Simulation summary

[TPSS] Pt1 Rh3 (P4/mmm): N(E) within ~0.2 eV of EF = 1.381 states/eV per atom, mean magnitude of the group velocity on the Fermi surface = 4.036 10⁵ m/s
[PBEsol+SOC] Cd3 N1 (P6̄m2): N(E) within ~0.2 eV of EF = 0.541 states/eV per atom
[WC] L12 Ni₃Ge, uniaxial strain ∥ [111]: +0.8%: N(E) within ~0.2 eV of EF = 0.596 states/eV per atom, mean magnitude of the group velocity on the Fermi surface = 1.439 10⁵ m/s
[r²SCAN] As1 Hf1 Y1 (P4/nmm): N(E) within ~0.2 eV of EF = 0.717 states/eV per atom, polarization-averaged intraband plasma energy = 3.498 eV, in-plane Drude plasma frequency = 4.010 eV, Drude plasma energy ħω_p along the c axis = 2.132 eV, orientationally averaged ρλ figure of merit = 15.75 10⁻¹⁶ Ω m², ρ0λ within the basal plane = 12.08 10⁻¹⁶ Ω m²
[HSE] C1 Ge3 Si2 Sn2 (Amm2), uniaxial strain ∥ [001]: -4.5% (remark: doubtful: the k-mesh, or the interpolation on it, may be too coarse): N(E) within ~0.2 eV of EF = 0.094 states/eV per atom
[r²SCAN+D3(BJ)] IrSnSe4 (C2/m), -0.8% biaxial strain in the (100) plane: N(E) within ~0.2 eV of EF = 0.629 states/eV per atom, total energy per atom referenced to zero strain = 1.556 meV per atom, average of the two in-plane principal stresses (tension taken as positive) = -1.289 GPa
[MS2] L12 TiRh₃: N(E) within ~0.2 eV of EF = 0.770 states/eV per atom, mean magnitude of the group velocity on the Fermi surface = 4.442 10⁵ m/s
[LDA] ordered In₀.₂₅Ga₀.₅Al₀.₂₅ (Pmmm): N(E) within ~0.2 eV of EF = 0.411 states/eV per atom, mean magnitude of the group velocity on the Fermi surface = 10.24 10⁵ m/s
[HSE] MoRuNiAl (F-43m): N(E) within ~0.2 eV of EF = 0.415 states/eV per atom, spin polarization near the Fermi level = 56.21 %, maximum site-projected spin moment = 1.341 Bohr magnetons
[LAK] Al3 Cu1 Rh2 W2 (P4mm): N(E) within ~0.2 eV of EF = 0.495 states/eV per atom
[LDA] hexagonal tricobalt nitride: N(E) within ~0.2 eV of EF = 1.331 states/eV per atom, spin polarization near the Fermi level = -37.95 %, maximum site-projected spin moment = 0.768 Bohr magnetons
[r²SCAN] AgNi5 (Pmmm), on the lattice of AgCu5: N(E) within ~0.2 eV of EF = 1.182 states/eV per atom, spin polarization near the Fermi level = -74.85 %, maximum site-projected spin moment = 0.799 Bohr magnetons
[HISS] Fe1 H2 Ti2 (I4/mmm): N(E) within ~0.2 eV of EF = 0.139 states/eV per atom, polycrystalline shear modulus in the Voigt-Reuss-Hill approximation = 124.7 GPa, Young's modulus E in the Hill approximation = 307.8 GPa, c11 = 401.1 GPa, c12 = 64.51 GPa, c13 = 120.4 GPa
[WC] HfP₂ (hafnium diphosphide) (P6/mmm): N(E) within ~0.2 eV of EF = 0.618 states/eV per atom, mean magnitude of the group velocity on the Fermi surface = 7.535 10⁵ m/s
[GGA-PBEsol] ordered RhCd₀.₅Hg₁.₅ (Cmmm): N(E) within ~0.2 eV of EF = 0.367 states/eV per atom, polycrystalline shear modulus in the Voigt-Reuss-Hill approximation = 42.82 GPa, Young's modulus E in the Hill approximation = 116.1 GPa, Voigt-Reuss-Hill Poisson ratio ν_VRH = 0.356, longitudinal wave velocity of the polycrystalline aggregate = 3.624 km/s, transverse sound velocity vt of the polycrystalline aggregate = 1.713 km/s
[GGA-PBEsol] Al2 Au1 Nb1 (P4/mmm), under biaxial strain of +1% in the (100) plane: N(E) within ~0.2 eV of EF = 0.349 states/eV per atom, mean magnitude of the group velocity on the Fermi surface = 4.789 10⁵ m/s, total energy per atom referenced to zero strain = 2.247 meV per atom, average of the two in-plane principal stresses (tension taken as positive) = 2.183 GPa
[SCAN] Mo1 P5 Ta2 Ti2 (P6̄m2): N(E) within ~0.2 eV of EF = 0.424 states/eV per atom, spin polarization near the Fermi level = -42.20 %, maximum site-projected spin moment = 0.409 Bohr magnetons
[mBEEF] In1 Ta3 (P4/mmm), under biaxial strain of -1.2% in the (100) plane: N(E) within ~0.2 eV of EF = 0.539 states/eV per atom, mean magnitude of the group velocity on the Fermi surface = 3.652 10⁵ m/s, total energy per atom referenced to zero strain = 4.082 meV per atom, average of the two in-plane principal stresses (tension taken as positive) = -2.778 GPa
[GGA-PBEsol] Al4 Sc1 Zr1 (F4̄3m), cell parameters taken from ScZrGa₄: N(E) within ~0.2 eV of EF = 0.382 states/eV per atom, polarization-averaged intraband plasma energy = 2.708 eV, orientationally averaged ρλ figure of merit = 25.61 10⁻¹⁶ Ω m²
[HSE] ordered TiPdZnIn₀.₅Al₀.₅ (P4̄m2): N(E) within ~0.2 eV of EF = 0.362 states/eV per atom
[r²SCAN] ordered Sn₀.₂Ge₀.₈ (R3m), +1.6% strain along the [0001] axis, no transverse cell relaxation: N(E) within ~0.2 eV of EF = 0.038 states/eV per atom, total energy per atom referenced to zero strain = 2.721 meV per atom, σ (uniaxial, tension positive) = 2.100 GPa
[HSE] Ag1 Cu1 Mo3 Ti3 (R3): N(E) within ~0.2 eV of EF = 0.775 states/eV per atom
[HSE] La1 Mg2 Si2 (I4/mmm): N(E) within ~0.2 eV of EF = 0.361 states/eV per atom
[optB88-vdW] In₃SbTe₂ (indium antimony telluride) (Immm), at 2 GPa: N(E) within ~0.2 eV of EF = 0.300 states/eV per atom
[LDA] As1 La2 Te1 (R3̄m), under biaxial strain of +1% in the (112̄0) plane: N(E) within ~0.2 eV of EF = 0.389 states/eV per atom, mean magnitude of the group velocity on the Fermi surface = 6.235 10⁵ m/s, total energy per atom referenced to zero strain = 2.394 meV per atom, average of the two in-plane principal stresses (tension taken as positive) = 1.268 GPa
[r²SCAN] Ge2 Ni1 Pd2 Ru1 (P4̄m2), uniaxial strain ∥ [001]: +1.5%: N(E) within ~0.2 eV of EF = 0.741 states/eV per atom, total energy per atom referenced to zero strain = 1.567 meV per atom, σ (uniaxial, tension positive) = 2.184 GPa
[AM05] ZrTiMo2N2 (Pm): N(E) within ~0.2 eV of EF = 0.570 states/eV per atom
[LDA] Li1 Ru1 Zn2 (Fm3̄m): N(E) within ~0.2 eV of EF = 0.415 states/eV per atom
[MGGAC] ordered NiGa₀.₅Al₀.₅ (Fm3̄m): N(E) within ~0.2 eV of EF = 0.402 states/eV per atom, mean magnitude of the group velocity on the Fermi surface = 7.514 10⁵ m/s
[HSE] Al3 Ti2 W1 (R3̄m): N(E) within ~0.2 eV of EF = 0.475 states/eV per atom
[LDA] Ga1 V1 (Cmcm), cell parameters taken from TaGa: N(E) within ~0.2 eV of EF = 0.554 states/eV per atom, mean magnitude of the group velocity on the Fermi surface = 2.294 10⁵ m/s
[GGA-PBEsol] Ir2RhAl3 (Cmmm), +1% biaxial strain in the (001) plane: N(E) within ~0.2 eV of EF = 0.358 states/eV per atom, total energy per atom referenced to zero strain = 3.303 meV per atom, average of the two in-plane principal stresses (tension taken as positive) = 3.658 GPa